First-principles data

A (110)-oriented film of FePd₂Zn (approx. thickness 8 Å, In instead of the outermost Zn) was studied in DFT (r2SCAN), where its E_vac − E_F equals 4.46 eV.
Within DFT (PBEsol), the (100) facet of SrPd₂ZnAl (No. 119) (t_film = 8.3 Å) is found to have an E_vac − E_F of 3.82 eV.
A (101)-oriented film of NbPd (approx. thickness: 9 Å, orientation: {111} (parent cubic basis), substitution: Mn for outermost Nb) was studied in DFT (PBEsol), where its E_vac − E_F equals 4.32 eV.
Within hybrid DFT (HSE06), the (11-20) facet of HfZrBiSb (No. 164) (t_film = 4.1 Å) is found to have an E_vac − E_F of 4.43 eV.
The (100) facet of Mn₃B₄ (No. 71) (t_film = 4.4 Å) was studied in HSE03 (remark: doubtful), where its E_vac − E_F equals 4.25 eV.
A (001)-oriented film of ZrGa₂Al₃ (thickness t ≈ 12 Å (ordered-cell indices)) was studied in DFT (r2SCAN), where its E_vac − E_F equals 4.12 eV.
Within DFT (PBEsol), the (001) facet of Pd₃AgZn (No. 12) (t_film = 21.1 Å) is found to have an E_vac − E_F of 4.59 eV.
The (11-20) surface of BaRhPd2Ga4 (R-3m) (10.6 Å film) was studied in vdW-DF-cx, where its E_vac − E_F equals 3.52 eV.